Calculated properties

Task: estimate the PET-MAD-S 1.6 (machine-learned potential) result for Pb3SiS8 (R-3m) (+1.6% biaxial strain in the (0001) plane).
Answer: V/N 25 A^3/atom

Q: What does GGA-PBEsol give for ilmenite-type lithium metaarsenate (-1.6% biaxial strain in the (0001) plane) (remark: without LO-TO splitting)?
A: The top zone-centre optical mode is 729 1/cm.

Task: estimate the rev-vdW-DF2 result for SnGeO2 (Cmc21, orthorhombic).
Answer: effective mass of electrons 0.45 m_e

Task: estimate the PBEsol+D3(BJ) result for arsenic(III) iodide (R-3, rhombohedral) (+1.6% uniaxial strain along [1-100]).
Answer: effective mass of electrons 0.75 m_e

Q: What does PBE+D3 give for gallium monosulfide (P-6m2, hexagonal)?
A: The hole effective mass mh* harmonically averaged over directions is 0.362 m_e.

Q: What does GGA-PBE give for Si3As4 (P63/m)?
A: The crystallographic density Dx is 3.567 g/cc, the mean distance to the closest neighbouring atom is 2.406 angstrom, the lattice parameter a is 10.23 angstrom, the cell length c is 3.945 angstrom and the mean As-site bond distance (CN = 3) is 2.419 angstrom.

Task: estimate the SCAN result for B7N2P3As2 (Imm2, orthorhombic).
Answer: hole effective mass mh* harmonically averaged over directions 0.300 m_e

Task: estimate the GGA-PBEsol result for SnZn2S3 (P3m1, trigonal).
Answer: hole effective mass mh* harmonically averaged over directions 0.508 m_e

Q: What does PET-MAD-S 1.6 (machine-learned potential) give for TiWCP (P-6m2, hexagonal) (-0.5% uniaxial strain along [0001])?
A: The V/N is 12 A^3/atom.

Task: estimate the GGA-PBEsol result for Pb3ZrTi2O9 (Cm, monoclinic) (+1% biaxial strain in the (001) plane).
Answer: maximum first-shell Zr–neighbour separation r_max 2.312 angstrom and ε⊥ (normal to the (001) plane) -0.541 %

Task: estimate the SevenNet-0 (machine-learned potential) result for Sr6SnPbO2 (Fm-3m, cubic).
Answer: lowest q = 0 optical phonon frequency ν_opt (minus sign if imaginary) 38.21 1/cm

Task: estimate the GGA-PBE result for V8Al2C3N3 (P3m1) (on the lattice of Ti8Al2C3N3).
Answer: mean distance to the closest neighbouring atom 2.182 angstrom and average first-shell bond length around the V site 2.106 angstrom